HSE06 (relaxed in HSE06) run on H interstitial in amorphous Ga-Zn-O (Ga:Zn = 1:5), 150-atom sample no. 5, Fermi level at the conduction band minimum, against ½H2 (remark: a learned potential made the glass; not checked against measurements) finished: lowest defect formation energy over all sites, charge state +1 = -0.80 eV, formation energy of the charge -1 defect at its most stable site, with only hydrides counted in the -1 state = 0.50 eV
r2SCAN meta-GGA run on oxygen vacancy in amorphous mixed In–Ga oxide, metal ratio In:Ga = 2:1, 180-atom sample no. 4, Fermi level at the conduction band minimum, against ½O2 (remark: a learned potential made the glass; not checked against measurements) finished: lowest defect formation energy over all sites, charge state +2 = 1.49 eV, lowest defect formation energy over all sites, charge state 0 = 3.07 eV
DD-PBE0 run on oxygen vacancy in amorphous mixed In–Ga oxide, metal ratio In:Ga = 1:1, 180-atom sample no. 8, Fermi level at the conduction band minimum, against ½O2 (remark: a learned potential made the glass; not checked against measurements) finished: lowest defect formation energy over all sites, charge state 0 = 2.57 eV
HSE06 (relaxed in HSE06) run on H interstitial in amorphous Ga-Zn-O (Ga:Zn = 5:1), 174-atom sample no. 1, Fermi level at the conduction band minimum, against ½H2 (remark: a learned potential made the glass; not checked against measurements; includes a lasting rearrangement of the glass) finished: formation energy of a hydroxyl with two nearby trapped electrons at the most stable site in charge state -1 = 0.14 eV
DD-PBE0 run on H interstitial in amorphous In-Zn-O (In:Zn = 1:5), 150-atom sample no. 3, Fermi level at the conduction band minimum, against ½H2 (remark: a learned potential made the glass; not checked against measurements; includes a lasting rearrangement of the glass) finished: formation energy of a hydroxyl with two nearby trapped electrons at the most stable site in charge state -1 = -0.50 eV
HSE06 (relaxed in HSE06) run on hydrogen interstitial (H_i) in low-density amorphous InGaZnO4, density 4.75 g/cc, 168-atom sample no. 8, Fermi level at the conduction band minimum, against ½H2 (remark: a learned potential made the glass; not checked against measurements; includes a lasting rearrangement of the glass) finished: formation energy of a hydroxyl with two nearby trapped electrons at the most stable site in charge state -1 = -0.49 eV
r2SCAN meta-GGA run on oxygen vacancy in amorphous mixed In–Ga oxide, metal ratio In:Ga = 1:2, 180-atom sample no. 4, Fermi level at the conduction band minimum, against ½O2 (remark: a learned potential made the glass; not checked against measurements; corrected for the glass's own relaxation) finished: lowest defect formation energy over all sites, charge state +2 = 2.15 eV
r2SCAN meta-GGA run on an O vacancy in amorphous In-Ga-Zn oxide (In:Ga:Zn = 2:1:3), 162-atom sample no. 3, Fermi level at the conduction band minimum, against ½O2 (remark: a learned potential made the glass; not checked against measurements) finished: lowest defect formation energy over all sites, charge state 0 = 2.96 eV
DD-PBE0 run on amorphous In2O3 with an O vacancy, 180-atom sample no. 4, Fermi level at the conduction band minimum, against ½O2 (remark: a learned potential made the glass; not checked against measurements; corrected for the glass's own relaxation) finished: lowest defect formation energy over all sites, charge state 0 = 2.35 eV
DD-PBE0 run on a-In-Ga-Zn-O (In:Ga:Zn = 1:2:1) containing an H_i defect, 171-atom sample no. 1, Fermi level at the conduction band minimum, against ½H2 (remark: a learned potential made the glass; not checked against measurements) finished: lowest defect formation energy over all sites, charge state +1 = -0.40 eV, formation energy of the charge -1 defect at its most stable site, with only hydrides counted in the -1 state = -0.03 eV
HSE06 (relaxed in HSE06) run on a-In-Ga-Zn-O (In:Ga:Zn = 3:1:2) containing an H_i defect, 168-atom sample no. 6, Fermi level at the conduction band minimum, against ½H2 (remark: a learned potential made the glass; not checked against measurements) finished: lowest defect formation energy over all sites, charge state +1 = -1.07 eV, formation energy of the charge -1 defect at its most stable site, with only hydrides counted in the -1 state = 0.94 eV
DD-PBE0 run on H interstitial in amorphous In-Zn-O (In:Zn = 5:1), 174-atom sample no. 3, Fermi level at the conduction band minimum, against ½H2 (remark: a learned potential made the glass; not checked against measurements; includes a lasting rearrangement of the glass) finished: formation energy of a hydroxyl with two nearby trapped electrons at the most stable site in charge state -1 = -1.03 eV
DD-PBE0 run on a-In-Ga-Zn-O (In:Ga:Zn = 1:1:4) containing an H_i defect, 156-atom sample no. 1, Fermi level at the conduction band minimum, against ½H2 (remark: a learned potential made the glass; not checked against measurements) finished: lowest defect formation energy over all sites, charge state +1 = -0.54 eV, formation energy of the charge -1 defect at its most stable site, with only hydrides counted in the -1 state = 0.47 eV, formation energy of a hydroxyl with two nearby trapped electrons at the most stable site in charge state -1 = -0.34 eV
DD-PBE0 run on a-In-Ga-Zn-O (In:Ga:Zn = 4:1:1) containing an H_i defect, 174-atom sample no. 7, Fermi level at the conduction band minimum, against ½H2 (remark: a learned potential made the glass; not checked against measurements; includes a lasting rearrangement of the glass) finished: formation energy of a hydroxyl with two nearby trapped electrons at the most stable site in charge state -1 = 0.02 eV
HSE06 (relaxed in HSE06) run on interstitial H in amorphous In-Ga-Zn oxide (In:Ga:Zn = 1:3:2), 168-atom sample no. 6, Fermi level at the conduction band minimum, against ½H2 (remark: a learned potential made the glass; not checked against measurements) finished: lowest defect formation energy over all sites, charge state +1 = -0.46 eV, formation energy of the charge -1 defect at its most stable site, with only hydrides counted in the -1 state = 0.39 eV, formation energy of a hydroxyl with two nearby trapped electrons at the most stable site in charge state -1 = 0.07 eV
HSE06 (relaxed in HSE06) run on V_O in a-In-Ga-Zn-O (In:Ga:Zn = 1:4:1), 174-atom sample no. 4, Fermi level at the conduction band minimum, against ½O2 (remark: a learned potential made the glass; not checked against measurements) finished: lowest defect formation energy over all sites, charge state +2 = 2.90 eV, lowest defect formation energy over all sites, charge state 0 = 2.33 eV
HSE06 (relaxed in HSE06) run on an O vacancy in amorphous In-Ga-Zn oxide (In:Ga:Zn = 1:1:2), 162-atom sample no. 7, Fermi level at the conduction band minimum, against ½O2 (remark: a learned potential made the glass; not checked against measurements) finished: lowest defect formation energy over all sites, charge state +2 = 2.46 eV, lowest defect formation energy over all sites, charge state 0 = 2.61 eV
DD-PBE0 run on an O vacancy in amorphous In-Ga-Zn oxide (In:Ga:Zn = 2:1:2), 161-atom sample no. 5, Fermi level at the conduction band minimum, against ½O2 (remark: a learned potential made the glass; not checked against measurements; corrected for the glass's own relaxation) finished: lowest defect formation energy over all sites, charge state +2 = 2.45 eV
r2SCAN meta-GGA run on H interstitial in amorphous In-Ga-O (In:Ga = 1:5), 180-atom sample no. 6, Fermi level at the conduction band minimum, against ½H2 (remark: a learned potential made the glass; not checked against measurements) finished: lowest defect formation energy over all sites, charge state +1 = -1.00 eV, formation energy of the charge -1 defect at its most stable site, with only hydrides counted in the -1 state = 0.87 eV
HSE06 hybrid DFT run on V_O in a-In-Ga-Zn-O (In:Ga:Zn = 5:1:6), 162-atom sample no. 3, Fermi level at the conduction band minimum, against ½O2 (remark: a learned potential made the glass; not checked against measurements) finished: lowest defect formation energy over all sites, charge state +2 = 1.46 eV, lowest defect formation energy over all sites, charge state 0 = 2.37 eV
DD-PBE0 run on oxygen vacancy in amorphous mixed In–Zn oxide, metal ratio In:Zn = 1:2, 156-atom sample no. 2, Fermi level at the conduction band minimum, against ½O2 (remark: a learned potential made the glass; not checked against measurements; corrected for the glass's own relaxation) finished: lowest defect formation energy over all sites, charge state +2 = 2.15 eV, lowest defect formation energy over all sites, charge state 0 = 2.30 eV
HSE06 hybrid DFT run on an O vacancy in amorphous In-Ga-Zn oxide (In:Ga:Zn = 3:2:1), 174-atom sample no. 4, Fermi level at the conduction band minimum, against ½O2 (remark: a learned potential made the glass; not checked against measurements) finished: lowest defect formation energy over all sites, charge state +2 = 1.61 eV, lowest defect formation energy over all sites, charge state 0 = 2.54 eV
HSE06 (relaxed in HSE06) run on oxygen vacancy in amorphous mixed In–Zn oxide, metal ratio In:Zn = 1:3, 153-atom sample no. 7, Fermi level at the conduction band minimum, against ½O2 (remark: a learned potential made the glass; not checked against measurements) finished: lowest defect formation energy over all sites, charge state +2 = 1.19 eV, lowest defect formation energy over all sites, charge state 0 = 1.82 eV
r2SCAN meta-GGA run on oxygen vacancy in amorphous mixed Ga–Zn oxide, metal ratio Ga:Zn = 1:2, 156-atom sample no. 7, Fermi level at the conduction band minimum, against ½O2 (remark: a learned potential made the glass; not checked against measurements) finished: lowest defect formation energy over all sites, charge state +2 = 2.62 eV, lowest defect formation energy over all sites, charge state 0 = 3.00 eV